First-principles data

Crystal  Symmetry  System  Theory  K0 [GPa]
TiMo2Al2  #127  -  r²SCAN  176
In2SnGeSe4  #10  -  PET-OMat-S (machine-learned potential)  48
Li2ZnSiS4  #82  -  PET-MAD-S 1.6 (machine-learned potential)  47
CdIn4Sb4S  #160  -  PET-OMat-S (machine-learned potential)  39
Pt4AuZn3  #139  -  SevenNet-l3i5 (machine-learned potential)  193
Bi2InGaC2O2  #156  -  GGA-PBEsol  127
LiBa4Ta3O12  #229  -  SevenNet-0 (machine-learned potential)  128
YScAu2Ge2  #156  -  PET-MAD-S 1.6 (machine-learned potential)  99
SrMg2La  Fm-3m  -  SOGGA  29
YLuSb  #129  -  r²SCAN  68
Cu2TeBr6  #148  -  rev-vdW-DF2  17
TlRbLi2Te2  P4mm  on the lattice of CsRbLi2Te2  GGA-PBEsol  11
NbMoRuCo  #216  -  PET-OMat-S (machine-learned potential)  193
Sn2C9Si5  #160  -  PET-OMat-S (machine-learned potential)  153
Al3Te4  C2/m  -  PET-OMat-S (machine-learned potential)  39
CdAl7  #225  -  GAM  107